Computed values

1. mawbyite (PbFe₂(AsO₄)₂(OH)₂), (201) facet, terminated by O over 2 O, from the bulk band edges: r²SCAN+U ionization energy 7.48 eV
2. (10-12)-oriented Sc₄SbS₃ surface (space group P6₃/mmc), terminated by Sb over half a layer of Sc, ScS, half a layer of Sc, Sc and S: r2SCAN outer atoms move out from slab middle (Sb) 0.24 Å
3. BiRhS (space group P2₁3), V_S, under the most favorable growth conditions for the defect: r²SCAN with HSE06 band edges formation energy with Fermi level in mid gap 1.69 eV
4. (001)-oriented LaIr₂Ge₂ surface (space group P4/nmm), terminated by half a layer of La over Ir: r2SCAN work function 2.50 eV